calcium magnesium tungstate (Ca₂MgWO₆) in P2₁/c; SCAN (remark: doubtful: it includes the strain energy of another functional's geometry); formation energy referenced to the P21/c phases of Ca₃WO₆ and Mg₃WO₆: -69.42 meV/atom